Calculated properties

According to r2SCAN, Gd10S19 (P42/n) has an energy separation to the next valence band of the same spin of 0.00 eV.
According to r2SCAN+rVV10, Cs₃CeBi₂S₆ (C2/m, #12) has an energy separation to the next valence band of the same spin of 1.61 eV and a separation of the valence-band edges of the two spin channels of 1.63 eV.
At the r2SCAN level, SrNb10SiO19 (P63) shows an energy separation to the next valence band of the same spin of 0.00 eV.
At the r2SCAN+U level, Mg<sub>6</sub>MnFeO<sub>8</sub> (magnesium manganese iron oxide) (P4/mmm, no. 123) shows an energy separation to the next valence band of the same spin of 0.50 eV.
According to r2SCAN+rVV10, K<sub>2</sub>TcCl<sub>6</sub> (potassium technetium chloride) (Fm-3m, no. 225) has an energy separation to the next valence band of the same spin of 0.17 eV.
According to r2SCAN+rVV10, In2GaI8 (C2/m) has an energy separation to the next valence band of the same spin of 0.87 eV.
At the r2SCAN+rVV10 level, LiYI3 (P21/m) shows an energy separation to the next valence band of the same spin of 0.00 eV.
According to r2SCAN+rVV10, C<sub>16</sub>H<sub>24</sub>CoN<sub>6</sub>O<sub>12</sub> (P-1, no. 2) has an energy separation to the next valence band of the same spin of 0.06 eV and a separation of the valence-band edges of the two spin channels of 0.37 eV.